Simulation summary

[r²SCAN+U shifted to the HSE06 gap] gaudefroyite (Ca₄Mn₃O₃(BO₃)₃(CO₃)): n(0) = 1.83, electronic dielectric constant = 3.35, refractive index at 589 nm = 1.87, Δn(λ → ∞) = 0.038, 589 nm birefringence = 0.045, Abbe number (νd) = 27 [observed: refractive index 2.02 (gaudefroyite, at 589 nm, along c)]
[r²SCAN+rVV10 shifted to the HSE06 gap] Rb4Na2BiP [P-6m2]: n(0) = 2.71, electronic dielectric constant = 7.33, refractive index at 589 nm = 3.01, Δn(λ → ∞) = 0.150, 589 nm birefringence = 0.137, photon energy hν at the 1 per micron onset of direct absorption = 0.82 eV
[r²SCAN shifted to the HSE06 gap] orthorhombic BaMgCdF₆ [Imma]: n(0) = 1.51, electronic dielectric constant = 2.28, refractive index at 589 nm = 1.52, Δn(λ → ∞) = 0.016, 589 nm birefringence = 0.016, Abbe number (νd) = 83
[r²SCAN+rVV10 shifted to the HSE06 gap] monoclinic Sm₂SeCl₄ [C2/c]: n(0) = 2.12, electronic dielectric constant = 4.48, refractive index at 589 nm = 2.19, Δn(λ → ∞) = 0.082, 589 nm birefringence = 0.099, Abbe number (νd) = 21
[r²SCAN+rVV10 shifted to the HSE06 gap] In2S5 [C2/c]: n(0) = 2.57, electronic dielectric constant = 6.59, refractive index at 589 nm = 2.84, Δn(λ → ∞) = 0.208, 589 nm birefringence = 0.352, photon energy hν at the 1 per micron onset of direct absorption = 2.00 eV
[r²SCAN+rVV10 shifted to the HSE06 gap] rhombohedral Ba₃Al₃As₅ [R3̄c]: n(0) = 2.87, electronic dielectric constant = 8.21, refractive index at 589 nm = 3.44, Δn(λ → ∞) = 0.017, 589 nm birefringence = 0.007, photon energy hν at the 1 per micron onset of direct absorption = 2.05 eV
[r²SCAN shifted to the HSE06 gap] monoclinic Ba₂NpF₈ [C2/m]: n(0) = 1.58, electronic dielectric constant = 2.49, refractive index at 589 nm = 1.59, Δn(λ → ∞) = 0.013, 589 nm birefringence = 0.013, Abbe number (νd) = 82
[r²SCAN+rVV10 shifted to the HSE06 gap] monoclinic NaZrBr₄ [P2/m]: n(0) = 2.07, electronic dielectric constant = 4.30, refractive index at 589 nm = 2.34, Δn(λ → ∞) = 0.375, 589 nm birefringence = 1.063, photon energy hν at the 1 per micron onset of direct absorption = 1.59 eV
[r²SCAN shifted to the HSE06 gap] monoclinic TaSb₃O₈ [Pc]: n(0) = 2.18, electronic dielectric constant = 4.75, refractive index at 589 nm = 2.25, Δn(λ → ∞) = 0.108, 589 nm birefringence = 0.125, Abbe number (νd) = 23
[r²SCAN+U shifted to the HSE06 gap] Fe6O7F5 [P1]: n(0) = 2.25, electronic dielectric constant = 5.08, refractive index at 589 nm = 2.73, Δn(λ → ∞) = 0.335, 589 nm birefringence = 0.908, photon energy hν at the 1 per micron onset of direct absorption = 1.91 eV
[r²SCAN shifted to the HSE06 gap] orthorhombic Tm₂Cu₂O₅ [Pna2₁]: n(0) = 1.97, electronic dielectric constant = 3.89, refractive index at 589 nm = 2.02, Δn(λ → ∞) = 0.086, 589 nm birefringence = 0.104, Abbe number (νd) = 25
[r²SCAN+rVV10 shifted to the HSE06 gap] monoclinic C₆H₅FN₂O₂ [P2₁/c]: n(0) = 1.82, electronic dielectric constant = 3.30, refractive index at 589 nm = 1.88, Δn(λ → ∞) = 0.452, 589 nm birefringence = 0.518, Abbe number (νd) = 16
[r²SCAN shifted to the HSE06 gap] orthorhombic CsNaTiF₆ [Pbcm]: n(0) = 1.50, electronic dielectric constant = 2.24, refractive index at 589 nm = 1.51, Δn(λ → ∞) = 0.019, 589 nm birefringence = 0.021, Abbe number (νd) = 57
[r²SCAN+rVV10 shifted to the HSE06 gap] orthorhombic Ba₂As [Cmc2₁]: n(0) = 3.44, electronic dielectric constant = 11.9, refractive index at 589 nm = 3.25, Δn(λ → ∞) = 0.714, 589 nm birefringence = 0.336, photon energy hν at the 1 per micron onset of direct absorption = 0.61 eV
[r²SCAN+rVV10 shifted to the HSE06 gap] monoclinic Na₃LaCe₂S₆ [C2/m]: n(0) = 2.08, electronic dielectric constant = 4.33, refractive index at 589 nm = 2.15, Δn(λ → ∞) = 0.112, 589 nm birefringence = 0.132, Abbe number (νd) = 20
[r²SCAN+U shifted to the HSE06 gap] trigonal BaUTaO₆ [P3̄1c]: n(0) = 1.93, electronic dielectric constant = 3.74, refractive index at 589 nm = 1.97, Δn(λ → ∞) = 0.147, 589 nm birefringence = 0.162, Abbe number (νd) = 33
[r²SCAN shifted to the HSE06 gap] tetragonal CuFeSe₂ (copper iron selenide) [P4̄2m]: n(0) = 3.25, electronic dielectric constant = 10.6, refractive index at 589 nm = 4.92, Δn(λ → ∞) = 0.131, 589 nm birefringence = 0.399, photon energy hν at the 1 per micron onset of direct absorption = 1.66 eV
[r²SCAN shifted to the HSE06 gap] orthorhombic Ba₃CrN₄ [Pnma]: n(0) = 2.53, electronic dielectric constant = 6.42, refractive index at 589 nm = 2.74, Δn(λ → ∞) = 0.034, 589 nm birefringence = 0.039, photon energy hν at the 1 per micron onset of direct absorption = 2.83 eV
[r²SCAN+rVV10 shifted to the HSE06 gap] CsAuTe [Pmma]: n(0) = 2.45, electronic dielectric constant = 5.99, refractive index at 589 nm = 2.80, Δn(λ → ∞) = 0.585, 589 nm birefringence = 1.072, photon energy hν at the 1 per micron onset of direct absorption = 2.29 eV
[r²SCAN+rVV10 shifted to the HSE06 gap] triclinic C₁₄H₈N₂O₆U [P1̄]: n(0) = 1.94, electronic dielectric constant = 3.76, refractive index at 589 nm = 2.05, Δn(λ → ∞) = 0.680, 589 nm birefringence = 0.882, photon energy hν at the 1 per micron onset of direct absorption = 2.82 eV
[r²SCAN+U shifted to the HSE06 gap] double perovskite bismuth nickel manganese oxide [P2₁/c]: n(0) = 2.69, electronic dielectric constant = 7.22, refractive index at 589 nm = 2.93, Δn(λ → ∞) = 0.046, 589 nm birefringence = 0.067, photon energy hν at the 1 per micron onset of direct absorption = 2.38 eV
[r²SCAN+rVV10 shifted to the HSE06 gap] triclinic Pb(AsF₆)F [P1̄]: n(0) = 1.63, electronic dielectric constant = 2.64, refractive index at 589 nm = 1.64, Δn(λ → ∞) = 0.026, 589 nm birefringence = 0.027, Abbe number (νd) = 56
[r²SCAN+rVV10 shifted to the HSE06 gap] tetragonal RbEuBr₃ [I4/mcm]: n(0) = 1.69, electronic dielectric constant = 2.85, refractive index at 589 nm = 1.73, Δn(λ → ∞) = 0.010, 589 nm birefringence = 0.013, Abbe number (νd) = 23
[r²SCAN shifted to the HSE06 gap] triclinic Cu₆Zn₃As₄S₁₂ [P1]: n(0) = 2.92, electronic dielectric constant = 8.52, refractive index at 589 nm = 3.36, Δn(λ → ∞) = 0.041, 589 nm birefringence = 0.226, photon energy hν at the 1 per micron onset of direct absorption = 1.77 eV